DFT results

We ran r2SCAN ΔSCF on r2SCAN+rVV10 geometries on an F atom (bonded to 3 La of the surface) of reacted XeF2 (split into Xe (with no bond to the surface) and 2 × F (on La)) on hydroxylated hexagonal La2O3(0001) surface at a coverage of 10.0 OH nm⁻² (adsorbed at an areal density of 0.83/nm²) (remark: not checked against measurements; one of several forms of this termination; the surface is metastable, as it has a lower form; other products may be lower) and found that its F 1s binding-energy shift excluding final-state relaxation, relative to F bound to Xe in gaseous XeF2 is -2.74 eV.